First-principles data

Calculations on zinc-blende silicon carbide with HSE06@PBE yield a calculated minimum direct band gap of 5.746 eV. When it is measured, the smallest direct gap is 6.0 eV (3C, 298 K). With PBEsol, we obtain for the (11-20) surface plane of In₂AlP₂As in #156 (8.3 Å slab) a calculated minimum direct band gap of 1.351 eV.